{"formula": "a-InGaZnO4 at a low density of 5.24 g/cm³", "case": "Zn atom (bonded to 4 O at 1.88 to 2.37 Å), defect-free, melt-quenched sample 7", "xc": "r2SCAN with semicore states", "remark": "such values missed their lab check; a learned potential made the glass", "nuclear quadrupole coupling constant C_Q of ⁶⁷Zn [MHz]": 51.6}